Computed values

Compound, Space group, Case, Method, Remark, Result, measured
MnSF, "P3m1, #156", -, r2SCAN, not the ground state; doubtful: it includes the strain energy of another functional's geometry, formation energy from the elements -1.61 eV atom⁻¹, -
RbK3Ag4Se4, "I4mm, #107", -, HSE06, -, formation energy from the elements -0.77 eV atom⁻¹, -
CdZn3S3Se, "R3m, #160", -, PBEsol, -, elastic-constant Debye temperature T_D 288.0 K, -
tetragonal zircon bismuth vanadate, "I41/amd, #141", +1.6% isotropic strain within the (001) plane, r2SCAN, -, lowest zone-center optical phonon frequency (negative if imaginary) 44.47 1/cm; average electronic part of the relative permittivity 5.216; isotropically averaged refractive index n(λ → ∞) 2.284; birefringence (n_e − n_o) 0.333, "unstrained BiVO4 (phase not stated): refractive index 2.45 (at 670 nm, mean index)"